With PBE, we obtain for zinc phosphide (space group Pn-3m) a cell length a of 5.705 Å, a density of 4.616 g/cm³, a mean NN distance of 2.470 Å, a minimum first-shell coordination distance d_min of P of 2.470 Å and a d_max from P to its first coordination shell of 2.470 Å. When Zn3P2 (tetragonal, P42/nmc) is measured, the density is 4.55 g/cm³ (286 K).

With r2SCAN, we obtain for AlBiO3 (space group R3m) (biaxial ε_∥ = -1.5%, (0001) plane) a harmonic mean of the directional hole effective masses of 1.392 m0, a strain energy of 6.849 meV/atom and a mean in-plane stress σ_∥ (positive = tensile) of -6.310 GPa.